AgNaClBr (P3m1) by PET-OMat-S (machine-learned potential) → ΔH$_f$ -1.12 eV per atom
WSSe (P$\bar{3}$m1) by GFN1-xTB (tight binding) → arithmetic mean of the Voigt and Reuss shear moduli 35.96 GPa, Hill-averaged Young's modulus 89.05 GPa, C$_{11}$ 194.4 GPa, C$_{12}$ 32.29 GPa, C$_{13}$ 15.52 GPa
ZnAl$_2$HfO$_6$ (P$\bar{3}$m1) by MACE-MPA-0+D3(BJ) (machine-learned potential) → arithmetic mean of the Voigt and Reuss shear moduli 70.90 GPa, Hill-averaged Young's modulus 180.0 GPa, C$_{11}$ 305.9 GPa, C$_{12}$ 122.2 GPa, C$_{13}$ 62.54 GPa, C$_{33}$ 154.4 GPa
SnTiS2Se2 (P3m1), +1% biaxial strain in the (0001) plane by r2SCAN+rVV10 (remark: without LO-TO splitting) → highest phonon wavenumber at q = 0 (without LO–TO splitting) 340 cm^-1
BiSb3Se6 (R3m) by r2SCAN+rVV10 (remark: doubtful: it includes the strain energy of another functional's geometry) → ΔH$_f$ -0.31 eV per atom
VSSe (P$\bar{3}$m1) by LDA (remark: doubtful: it includes the strain energy of another functional's geometry) → ΔH$_f$ -0.89 eV per atom
In$_2$GaAs$_3$ (Imm2) by PBE+D3 → mean atomic volume 27.1 Å³/atom
InGaSe2 (I222) by vdW-DF → ΔH$_f$ -0.56 eV per atom
TiTa$_2$N$_3$ (I4/mmm) by rSCAN → mean density of states in a window of roughly ±0.2 eV centred on E$_F$ 0.420 states/eV per atom
Tm$_4$Ni$_3$Ga$_{16}$ (P4/mmm) by GGA-PBE → unit-cell parameter a 6.053 Å, unit cell dimension c 10.94 Å
Ti$_2$V$_2$CN (C2/m), +0.5% (001) biaxial strain by PET-OMAD-S (machine-learned potential) → strain energy E$_s$ 0.820 meV atom⁻¹, mean biaxial stress (tension positive) 2.370 GPa
Li$_2$PbO$_2$ (C2/c) by WC → mean atomic volume 14.6 Å³/atom
Hf$_3$Zr$_3$SiC$_2$N$_3$ (Cm), +1.6% (001) biaxial strain by GGA-PBEsol → unit-cell parameter a 5.882 Å, b 10.17 Å, unit cell dimension c 5.702 Å, ρ$_{calc}$ 9.373 g/cm^3, average nearest-neighbor distance 2.254 Å, shortest C–neighbor distance in the first coordination shell 2.304 Å
hexagonal indium nitride by HSE06 → calculated E$_g$ (direct) 0.679 eV; vs experimental value: band gap 0.7 eV (wurtzite, 298 K, approximate)
ordered InSe$_{0.5}$S$_{0.5}$, 2D sheet by GGA-PBE → ΔH$_f$ -0.53 eV per atom
Y$_{10}$FeAl$_3$ (P6$_3$/mmc) by GGA-PBE → ΔH$_f$ -0.22 eV per atom
SrCdH$_4$ (Cmc2$_1$), P = 2 GPa by GGA-PBE → mean atomic volume 12.7 Å³/atom
TiSn2S4Se2 (P3m1), +4.5% shear strain between [1-100] and [0001] by r2SCAN+D3(BJ) → strain energy E$_s$ 1.589 meV atom⁻¹, σ$_{shear}$ 0.514 GPa
FeNiB$_2$ (Pmn2$_1$), uniaxial strain ∥ [100]: -1.5% by GGA-PBE → longest Ni–X distance (X = first-shell neighbor) 2.187 Å, strain averaged over the two transverse directions 0.643 %
In$_3$NPAs (P3m1) by revTPSS → mean density of states in a window of roughly ±0.2 eV centred on E$_F$ 0.118 states/eV per atom
ordered ScGe$_{0.5}$Si$_{0.5}$ (Amm2), +0.5% (001) biaxial strain by r²SCAN → calculated VBM–CBM gap 0.00 eV
BaAl$_2$ (Fd$\bar{3}$m) by PBEsol+D3(BJ) → mean atomic volume 23.5 Å³/atom
VW (Cmmm), +1% (001) biaxial strain by MACE-MPA-0 (machine-learned potential) → mean atomic volume 15.1 Å³/atom
LaYAl$_2$O$_6$ (I$\bar{4}$2m), -3.6% (001) biaxial strain by GGA-PBEsol → relative change in the (001) interplanar spacing 2.922 %
Cs2PbSnBr6 (P4/mmm), P4/mmm order with 33% unlike pairs by GGA-PBEsol → mean atomic volume 39.5 Å³/atom
Cd$_4$HgZnS$_6$ (Cm), P = 4 GPa by GGA-PBE → longest Hg–X distance (X = first-shell neighbor) 2.533 Å, volume strain ε$_V$ -6.097 %
Cd$_3$Hg$_2$S$_2$Te$_3$ (Cm) by PET-OMat-S (machine-learned potential) → mean atomic volume 32.2 Å³/atom
Ti$_4$PdPt$_3$Sn$_4$ (P$\bar{4}$3m) by PET-MAD-S 1.6 (machine-learned potential) → ΔH$_f$ -0.85 eV per atom
Li$_6$InAuS$_4$ (R$\bar{3}$) by GGA-PBEsol → ρ$_{calc}$ 3.701 g/cm^3, average nearest-neighbor distance 2.377 Å, unit-cell parameter a 6.508 Å, unit cell dimension c 17.67 Å, ⟨d⟩ from the Li site to its 8 NNs 2.790 Å
NbSe2, sheet, +3.6% biaxial strain in its plane by GGA-PBEsol (remark: without LO-TO splitting) → highest phonon wavenumber at q = 0 (without LO–TO splitting) 268 cm^-1
rutile titanium dioxide, +2.25% (001) biaxial strain by GGA-PBE → relative change in the (001) interplanar spacing -1.247 %
VMoC (I$\bar{4}$m2) by GGA-PBEsol → calculated VBM–CBM gap 0.00 eV; vs experimental value: VMoC (hexagonal): band gap 0 eV (a metal, no gap)